Simulation summary

Q: What does r²SCAN+rVV10 give for the reaction O-[C4H12NSi]* + Hf(NMe2)4 → O-Hf(NMe2)3* + [C4H12NSi]NMe2 (Hf(NMe2)4 = tetrakis(dimethylamido)hafnium) at a full inhibitor layer of bis(dimethylamino)dimethylsilane (bound by SiMe2(NMe2)2 + H* → SiC4H12N* + C2H7N; 0.7 per nm²) on methylated amorphous SiO₂ with 2.8 × 10¹⁴ Si-CH₃/cm² and 1.4 × 10¹⁴ OH/cm² (SiOCH model) (1.45 nm² cell) (remark: one patch of a glass that a learned potential made; the slab may have a lower form)?
A: The Si–N distance between the reacting atoms in the transition state is 2.36 Å, the Hf–O distance between the reacting atoms in the transition state is 3.01 Å, the Si–O distance between the reacting atoms in the transition state is 1.79 Å and the Hf–N distance between the reacting atoms in the transition state is 2.17 Å.

Q: What does r²SCAN+rVV10 give for the reaction O-[C3H9Si]* + Hf(NMe2)4 → O-Hf(NMe2)3* + [C3H9Si]NMe2 (Hf(NMe2)4 = tetrakis(dimethylamido)hafnium) at a full inhibitor layer of methoxytrimethylsilane (bound by SiMe3(OMe) + H* → SiC3H9* + CH4O; 2.5 per nm²), less one molecule per cell, on a-HfO₂ with an OH site density of 6.7 sites/nm² (1.19 nm² cell) (remark: one patch of a glass that a learned potential made)?
A: The Si–N distance between the reacting atoms in the transition state is 1.91 Å, the Hf–O distance between the reacting atoms in the transition state is 2.15 Å, the Si–O distance between the reacting atoms in the transition state is 2.22 Å and the Hf–N distance between the reacting atoms in the transition state is 2.27 Å.